DFT results

Compound	Space group	System	Functional	Remark	Highest-frequency Γ mode without LO–TO splitting [cm^-1]
Pd2 Ta1	Immm	under biaxial strain of -0.75% in the (100) plane	DFT-HSE06	without LO-TO splitting	215
Cu1 Ir1 Zr1	Cmcm	-	SevenNet-0 (machine-learned potential)	without LO-TO splitting	193
Bi2 Ga4 P1 Sb1	I-4	-	DFT-r2SCAN	without LO-TO splitting	329
Al3 Ti4	I4/mmm	-	PET-OMat-S (machine-learned potential)	without LO-TO splitting	285
Hg1 S1 Se1 Zn1	Cc	uniaxially strained by +1.2% along [010]	DFT-PBEsol	without LO-TO splitting	306
Ta2As	P-62m	-	DFT-HSE06	without LO-TO splitting	312
Al4 Ni1 Pt1 Rh2	R-3m	shear strain of +1.5% between the [1-100] and [0001] directions	DFT-r2SCAN	without LO-TO splitting	339
brownmillerite Sr2In2O5	-	under biaxial strain of +1.2% in the (100) plane	DFT-r2SCAN	without LO-TO splitting	660